DFT results

We ran DFT (r2SCAN) on a (100) slab of C15 Pd2Ca and found that its work function φ is 3.43 eV. When As on Ge's site in In4GeS4 (Pa-3) is calculated with a hydrogen-like model (on r2SCAN's band mass) (remark: a hydrogen-like estimate), the donor level below the CBM is 0.02 eV and the ionisation energy of the defect's deepest level with respect to the closer band edge is 0.02 eV.